DFT results

Task: estimate the rMS-RPBEl result for a (001) surface slab of BaBi₂Sn (film thickness ~9 Å, plane indexed on the ordered lattice, P replacing the outermost Bi atoms) (remark: doubtful: the cells may differ in a second way, such as a distortion that only some of them made, so their differences needn't come from the stated change).
Answer: workfunction 3.5 eV

Task: estimate the HSE12s result for orthorhombic Cu₂Ge₃Sr₃ (010) (space group Cmcm) (t_film = 11.4 Å).
Answer: workfunction 3.1 eV